DFT results

[hybrid DFT (HSE06)] NiZn2Ba3O6 [C2, monoclinic]: isotropic shear modulus μ (Hill approximation) = 36.05 GPa, polycrystalline Young's modulus (Hill) = 95.52 GPa, max. atomic spin moment ms = 1.660 Bohr magnetons, formation energy referenced to the P3121 phases of BaZnO2 and BaNiO2 = 2.794 meV atom⁻¹, Poisson's ratio (Voigt–Reuss–Hill average) = 0.325, longitudinal sound velocity vl (polycrystalline) = 4.914 km/s
[PET-OMat-S (machine-learned potential)] Pu4Sb3P [Pm-3m, cubic]: isotropic shear modulus μ (Hill approximation) = 33.17 GPa, polycrystalline Young's modulus (Hill) = 82.83 GPa, max. Γ phonon freq. (computed cell) = 156.4 cm-1, formation energy referenced to the Fm-3m phases of PuSb and PuP = 98.77 meV atom⁻¹, Poisson's ratio (Voigt–Reuss–Hill average) = 0.248, longitudinal sound velocity vl (polycrystalline) = 3.164 km/s
[DFT-PBEsol] Al3Sc5N8 [P4mm, tetragonal]: isotropic shear modulus μ (Hill approximation) = 168.5 GPa, polycrystalline Young's modulus (Hill) = 402.6 GPa, elastic constant C11 = 403.8 GPa, elastic constant C12 = 110.9 GPa, elastic constant C13 = 130.6 GPa
[PET-OMat-S (machine-learned potential)] LaScGa2 [Fm-3m]: isotropic shear modulus μ (Hill approximation) = 30.03 GPa, polycrystalline Young's modulus (Hill) = 77.63 GPa, elastic constant C11 = 78.74 GPa, elastic constant C12 = 54.22 GPa, elastic constant C44 = 53.85 GPa, Poisson's ratio (Voigt–Reuss–Hill average) = 0.293
[MACE-MPA-0 (machine-learned potential)] AgScSe2 [P-3m1, trigonal]: isotropic shear modulus μ (Hill approximation) = 17.58 GPa, polycrystalline Young's modulus (Hill) = 48.14 GPa, elastic constant C11 = 95.42 GPa, elastic constant C12 = 48.27 GPa, elastic constant C13 = 42.08 GPa, elastic constant C33 = 95.37 GPa
[MACE-MPA-0 (machine-learned potential)] ZnHg3Se2Te2 [R3m, rhombohedral]: isotropic shear modulus μ (Hill approximation) = 14.41 GPa, polycrystalline Young's modulus (Hill) = 38.48 GPa, elastic constant C11 = 61.21 GPa, elastic constant C12 = 29.63 GPa, elastic constant C13 = 24.22 GPa, elastic constant C33 = 72.43 GPa
[DFT-PBEsol] BaSr5N3H3 [P31m]: isotropic shear modulus μ (Hill approximation) = 24.31 GPa, polycrystalline Young's modulus (Hill) = 60.62 GPa, max. Γ phonon freq. (computed cell) = 743.2 cm-1, formation energy referenced to the P-3m1 phases of Ba2NH and Sr2NH = 1.804 meV atom⁻¹, Poisson's ratio (Voigt–Reuss–Hill average) = 0.247, longitudinal sound velocity vl (polycrystalline) = 4.042 km/s
[MACE-MPA-0 (machine-learned potential)] GaInSb2 [P3m1, trigonal]: isotropic shear modulus μ (Hill approximation) = 21.80 GPa, polycrystalline Young's modulus (Hill) = 56.20 GPa, elastic constant C11 = 74.73 GPa, elastic constant C12 = 34.59 GPa, elastic constant C13 = 23.80 GPa, elastic constant C33 = 85.79 GPa
[PET-MAD-S 1.6 (machine-learned potential)] Mo2V3NbSi4 [Amm2, orthorhombic]: isotropic shear modulus μ (Hill approximation) = 99.14 GPa, polycrystalline Young's modulus (Hill) = 250.9 GPa, max. Γ phonon freq. (computed cell) = 479.5 cm-1, formation energy referenced to the P4/mbm phases of Nb2MoSi2 and V2MoSi2 = 12.19 meV atom⁻¹, Poisson's ratio (Voigt–Reuss–Hill average) = 0.266, longitudinal sound velocity vl (polycrystalline) = 6.904 km/s
[SevenNet-0 (machine-learned potential)] Ni2Cu2Au5 [Imm2, orthorhombic]: isotropic shear modulus μ (Hill approximation) = 18.19 GPa, polycrystalline Young's modulus (Hill) = 52.50 GPa, max. Γ phonon freq. (computed cell) = 163.6 cm-1, formation energy referenced to the I4/mmm phases of Au5Cu4 and Au5Ni4 = 9.058 meV atom⁻¹, Poisson's ratio (Voigt–Reuss–Hill average) = 0.443, longitudinal sound velocity vl (polycrystalline) = 3.445 km/s
[SevenNet-0 (machine-learned potential)] Mg2HfGeO6 [R3]: isotropic shear modulus μ (Hill approximation) = 72.61 GPa, polycrystalline Young's modulus (Hill) = 187.0 GPa, max. Γ phonon freq. (computed cell) = 667.6 cm-1, formation energy referenced to the R-3 phases of MgGeO3 and MgHfO3 = 25.50 meV atom⁻¹, Poisson's ratio (Voigt–Reuss–Hill average) = 0.287, longitudinal sound velocity vl (polycrystalline) = 6.357 km/s
[DFT-PBEsol] InAgMg2S4 [Cm, monoclinic]: isotropic shear modulus μ (Hill approximation) = 15.79 GPa, polycrystalline Young's modulus (Hill) = 43.24 GPa, Poisson's ratio (Voigt–Reuss–Hill average) = 0.369, longitudinal sound velocity vl (polycrystalline) = 4.611 km/s, transverse sound velocity vt of the polycrystalline aggregate = 2.099 km/s
[MACE-MPA-0 (machine-learned potential)] V5W3 [Cmmm]: isotropic shear modulus μ (Hill approximation) = 76.07 GPa, polycrystalline Young's modulus (Hill) = 207.4 GPa, Poisson's ratio (Voigt–Reuss–Hill average) = 0.363, longitudinal sound velocity vl (polycrystalline) = 5.551 km/s, transverse sound velocity vt of the polycrystalline aggregate = 2.572 km/s, Debye temperature from elastic constants = 353.3 K
[DFT-PBEsol] AlIn2NP2 [Imm2, orthorhombic]: isotropic shear modulus μ (Hill approximation) = 39.02 GPa, polycrystalline Young's modulus (Hill) = 102.4 GPa, Poisson's ratio (Voigt–Reuss–Hill average) = 0.313, calculated Vickers hardness (empirical relation) = 5.892 GPa, longitudinal sound velocity vl (polycrystalline) = 5.514 km/s, transverse sound velocity vt of the polycrystalline aggregate = 2.879 km/s
[PET-OMAD-S (machine-learned potential)] CuLi4NBr2 [Immm, orthorhombic]: isotropic shear modulus μ (Hill approximation) = 20.34 GPa, polycrystalline Young's modulus (Hill) = 51.75 GPa, Poisson's ratio (Voigt–Reuss–Hill average) = 0.272, longitudinal sound velocity vl (polycrystalline) = 4.474 km/s, transverse sound velocity vt of the polycrystalline aggregate = 2.504 km/s, Debye temperature from elastic constants = 323.0 K
[MACE-MPA-0 (machine-learned potential)] Ag2NiCo3Sb8 [Cm, monoclinic]: isotropic shear modulus μ (Hill approximation) = 28.30 GPa, polycrystalline Young's modulus (Hill) = 75.95 GPa, max. Γ phonon freq. (computed cell) = 179.6 cm-1, Poisson's ratio (Voigt–Reuss–Hill average) = 0.342, longitudinal sound velocity vl (polycrystalline) = 3.810 km/s, transverse sound velocity vt of the polycrystalline aggregate = 1.869 km/s
[PET-OMat-S+D3(BJ) (machine-learned potential)] Hf2ZrTiPt4S16 [C2/m]: isotropic shear modulus μ (Hill approximation) = 25.21 GPa, polycrystalline Young's modulus (Hill) = 63.38 GPa, max. Γ phonon freq. (computed cell) = 352.2 cm-1, Poisson's ratio (Voigt–Reuss–Hill average) = 0.257
[PET-MAD-S 1.6 (machine-learned potential)] Pd6Sc3Lu2Y [Immm, orthorhombic]: isotropic shear modulus μ (Hill approximation) = 27.95 GPa, polycrystalline Young's modulus (Hill) = 76.06 GPa, Poisson's ratio (Voigt–Reuss–Hill average) = 0.361, longitudinal sound velocity vl (polycrystalline) = 3.829 km/s, transverse sound velocity vt of the polycrystalline aggregate = 1.788 km/s, Debye temperature from elastic constants = 223.9 K
[EAM (force field)] PtCu2Ag3 [Cm] (remark: doubtful: it relaxed to a cell whose proportions differ from the given one's by over 8%): isotropic shear modulus μ (Hill approximation) = 38.65 GPa, polycrystalline Young's modulus (Hill) = 105.9 GPa, max. Γ phonon freq. (computed cell) = 212.1 cm-1, formation energy referenced to the C2/m phases of PtCu5 and PtAg5 = 66.47 meV atom⁻¹, Poisson's ratio (Voigt–Reuss–Hill average) = 0.370, longitudinal sound velocity vl (polycrystalline) = 3.945 km/s
[PET-OMAD-S (machine-learned potential)] Ti4SiC2 [Cmcm, orthorhombic]: isotropic shear modulus μ (Hill approximation) = 108.5 GPa, polycrystalline Young's modulus (Hill) = 269.7 GPa, max. Γ phonon freq. (computed cell) = 617.5 cm-1, Poisson's ratio (Voigt–Reuss–Hill average) = 0.243, longitudinal sound velocity vl (polycrystalline) = 8.283 km/s, transverse sound velocity vt of the polycrystalline aggregate = 4.828 km/s
[rVV10] AlInS3 [Cmc2_1, orthorhombic]: isotropic shear modulus μ (Hill approximation) = 16.55 GPa, polycrystalline Young's modulus (Hill) = 43.57 GPa, Poisson's ratio (Voigt–Reuss–Hill average) = 0.317
[WC] RuSr2H6 [Fm-3m, cubic]: isotropic shear modulus μ (Hill approximation) = 35.26 GPa, polycrystalline Young's modulus (Hill) = 86.75 GPa, elastic constant C11 = 111.9 GPa, elastic constant C12 = 24.42 GPa, elastic constant C44 = 30.52 GPa, Poisson's ratio (Voigt–Reuss–Hill average) = 0.230
[PET-OMat-S (machine-learned potential)] Hf2TiVMo8 [P-4m2]: isotropic shear modulus μ (Hill approximation) = 57.04 GPa, polycrystalline Young's modulus (Hill) = 156.2 GPa, elastic constant C11 = 280.8 GPa, elastic constant C12 = 146.6 GPa, elastic constant C13 = 169.4 GPa, elastic constant C33 = 256.9 GPa
[PET-OMAD-S (machine-learned potential)] Rb3HCl2 [P-3m1, trigonal]: isotropic shear modulus μ (Hill approximation) = 8.11 GPa, polycrystalline Young's modulus (Hill) = 20.41 GPa, elastic constant C11 = 22.92 GPa, elastic constant C12 = 8.17 GPa, elastic constant C13 = 10.26 GPa, elastic constant C33 = 23.43 GPa
[SevenNet-l3i5 (machine-learned potential)] FeSeO4 [Pmn2_1, orthorhombic] (remark: not the ground state): isotropic shear modulus μ (Hill approximation) = 28.16 GPa, polycrystalline Young's modulus (Hill) = 74.04 GPa, Poisson's ratio (Voigt–Reuss–Hill average) = 0.315, longitudinal sound velocity vl (polycrystalline) = 4.917 km/s, transverse sound velocity vt of the polycrystalline aggregate = 2.556 km/s, Debye temperature from elastic constants = 364.4 K
[SevenNet-l3i5 (machine-learned potential)] RhSbO4 [P2_1/c, monoclinic]: isotropic shear modulus μ (Hill approximation) = 81.20 GPa, polycrystalline Young's modulus (Hill) = 215.2 GPa, Poisson's ratio (Voigt–Reuss–Hill average) = 0.325, longitudinal sound velocity vl (polycrystalline) = 6.765 km/s, transverse sound velocity vt of the polycrystalline aggregate = 3.445 km/s, Debye temperature from elastic constants = 506.6 K
[PET-OMAD-S (machine-learned potential)] Ti3SiC [Pnma, orthorhombic]: isotropic shear modulus μ (Hill approximation) = 103.7 GPa, polycrystalline Young's modulus (Hill) = 252.7 GPa, Poisson's ratio (Voigt–Reuss–Hill average) = 0.218, longitudinal sound velocity vl (polycrystalline) = 7.887 km/s, transverse sound velocity vt of the polycrystalline aggregate = 4.736 km/s, Debye temperature from elastic constants = 660.1 K
[PET-MAD-S 1.6 (machine-learned potential)] SnHgCdSiP4 [Ama2, orthorhombic]: isotropic shear modulus μ (Hill approximation) = 31.34 GPa, polycrystalline Young's modulus (Hill) = 81.40 GPa, max. Γ phonon freq. (computed cell) = 499.7 cm-1, formation energy referenced to the Ama2 phases of Hg2SnSiP4 and Cd2SnSiP4 = -2.423 meV atom⁻¹, Poisson's ratio (Voigt–Reuss–Hill average) = 0.299, longitudinal sound velocity vl (polycrystalline) = 4.587 km/s
[PET-OMAD-S (machine-learned potential)] CaRhGeSi2 [I4mm]: isotropic shear modulus μ (Hill approximation) = 29.20 GPa, polycrystalline Young's modulus (Hill) = 79.67 GPa, elastic constant C11 = 113.7 GPa, elastic constant C12 = 90.28 GPa, elastic constant C13 = 77.38 GPa, elastic constant C33 = 169.8 GPa
[MACE-MPA-0 (machine-learned potential)] In3Pt2PdU3 [P-6, hexagonal]: isotropic shear modulus μ (Hill approximation) = 31.67 GPa, polycrystalline Young's modulus (Hill) = 86.30 GPa, max. Γ phonon freq. (computed cell) = 170.5 cm-1, formation energy referenced to the P-62m phases of UPdIn and UPtIn = 11.41 meV atom⁻¹, Poisson's ratio (Voigt–Reuss–Hill average) = 0.362, longitudinal sound velocity vl (polycrystalline) = 3.347 km/s
[PET-OMat-S (machine-learned potential)] CrRu2 [P63/mmc]: isotropic shear modulus μ (Hill approximation) = 127.8 GPa, polycrystalline Young's modulus (Hill) = 331.4 GPa, elastic constant C11 = 486.3 GPa, elastic constant C12 = 226.5 GPa, elastic constant C13 = 137.0 GPa, elastic constant C33 = 473.0 GPa
[MACE-MPA-0 (machine-learned potential)] Au4Ni4PdAgSr2 [C2, monoclinic]: isotropic shear modulus μ (Hill approximation) = 33.67 GPa, polycrystalline Young's modulus (Hill) = 89.33 GPa, max. Γ phonon freq. (computed cell) = 211.8 cm-1, formation energy referenced to the P-6m2 phases of Sr2AgPdAu8 and Sr2AgPdNi8 = 5.577 meV atom⁻¹, Poisson's ratio (Voigt–Reuss–Hill average) = 0.327, longitudinal sound velocity vl (polycrystalline) = 3.549 km/s